Simulation summary

PET-OMat-S (machine-learned potential) predicts that Ni3AgAu2In6 (space group R-3) has a heat of formation of -0.13 eV/atom.
DFT (PBEsol) predicts that Sr3BaSbBr5 (space group Imm2, no. 44) has a heat of formation of -2.01 eV/atom.
PBEsol+D3(BJ) predicts that In4GeSb2S (space group I-42m, no. 121) has a heat of formation of -0.09 eV/atom.
DFT (r2SCAN) predicts that AlYPAs (space group R3m, no. 160) has a heat of formation of -0.91 eV/atom.
RPA@r²SCAN predicts that CoPtGe (space group F-43m) has a heat of formation of -0.12 eV/atom.
MS-PBEl gives AuAgCs3I (space group I4/mmm, no. 139) a heat of formation of -0.57 eV/atom.
DFT-LDA gives PdCaBa (space group P2_1/m, no. 11) a heat of formation of -0.48 eV/atom.
hybrid DFT (HSE06) gives ZnBiS2I (space group C2/m) a heat of formation of -0.53 eV/atom.
optB86b-vdW gives L12 InPt3 (space group Pm-3m, no. 221) a heat of formation of -0.36 eV/atom.
DFT (r2SCAN) gives GaCuC4PN3 (space group R3m, no. 160) a heat of formation of 0.43 eV/atom.
r²SCAN+D3(BJ)-ATM predicts that TaCa2RbO5 (space group Immm, no. 71) (remark: doubtful: it includes the strain energy of another functional's geometry) has a heat of formation of -3.08 eV/atom.
r²SCAN-L predicts that AgPtRu2 (space group Pmmm, no. 47) has a heat of formation of 0.38 eV/atom.